PdPtCu2 (space group P4/mmm) by LDA (remark: doubtful: the average over energy may be far from the value at the Fermi level itself, and can even change the other way) → density of states within about 0.4 eV of the Fermi level 1.172 states/eV per atom